Computed values

Mg1 Sc1 Se2 (P-3m1) was studied in PBEsol, where its density of states within about 0.4 eV of the Fermi level equals 0.349 states/eV per atom.
Within HSE06, the point defect Ti_V in C6 Nb1 Ta4 V1 (P3m1) (substituted fraction x = 1/4) is found to have a density of states within about 0.4 eV of the Fermi level of 0.259 states/eV per atom.
Sr substituting for In (4-fold site) in InTe (I4/mcm) (1 in 16) was studied in HSE06, where its calculated gap between filled and empty levels equals 0.000 eV.
A (010)-oriented slab of C5 Ti3 V2 (t ≈ 8 Å, outermost Ti atoms replaced with Cr) was studied in r2SCAN (remark: doubtful), where its largest spin moment on one atom equals 1.571 μB.
The (101) surface of Nb4AlB (P4/mcc) (3.9 Å film) was studied in PBEsol, where its calculated band gap equals 0.00 eV.
Within r2SCAN+D3(BJ), the point defect As_S (site 3 of 3) in ordered SnS1.5Se0.5 (Cm) (dopant: As, 5.56%) is found to have a net spin moment of the cell of 0.999 μB and a largest spin moment on one atom of 0.256 μB.
Within HSEsol, a (110)-oriented surface of Bi1 In1 Mg1 (F-43m) (5.0 Å thick) is found to have a calculated smallest direct gap of 0.535 eV.
Within r2SCAN+D3(BJ), cesium borohydride (CsBH4) (F-43m) is found to have a volume of 16.0 Å³ per atom.
Within PBEsol, the point defect Hf_Ti in Ti1 Zn1 (P4/mmm) (substituted fraction x = 1/16) is found to have a density of states within about 0.4 eV of the Fermi level of 0.991 states/eV per atom.
Within r2SCAN, a neutral Cs-on-Au antisite in CsAuTe (Pmma) (24-atom cell, from the pure elements) is found to have a defect formation energy of -0.37 eV.
Within HSE06, a (101)-oriented surface of Cu4 Y1 Zn2 (I4/mmm) (11.6 Å thick) is found to have a work function of 4.46 eV.
A (110)-oriented surface of Fe1 Ta2 V1 (P4/mmm) (8.7 Å thick) was studied in LDA (remark: doubtful: it includes the strain energy of another functional's geometry), where its surface energy equals 2.96 J/m².